Compound	Symmetry	Theory	Rh 4d orbital occupancy per atom	Rh 4d-band center vs. VBM (occupied states) [eV]	Am 6d orbital occupancy per atom	Am 6d-band center vs. VBM (occupied states) [eV]	Am 5f orbital occupancy per atom	Am 5f-band center vs. VBM (occupied states) [eV]
rhombohedral Sr3RhAmO6	R-3c	DFT (r2SCAN)	7.3	-3.43	1.3	-4.28	6.3	-0.64